{"formula": "bare Co(0001)", "case": "surface Co atom (bonded to 9 Co, and to 2 C and Co of the adsorbate; 0.3 Å above the adsorbate-free surface's top heavy atom) beside reacted CoCp2 (split into C10H8Co (on Co) and 2 × H (on Co)), coverage 1.19 per nm²", "xc": "r²SCAN+rVV10", "remark": "other products may be lower", "shortest bond length Co-Co [Å]": 2.46, "longest bond length Co-Co [Å]": 2.58, "bond length Co-C (to the adsorbate) [Å]": 2.36, "bond length Co-Co (to the adsorbate) [Å]": 2.90}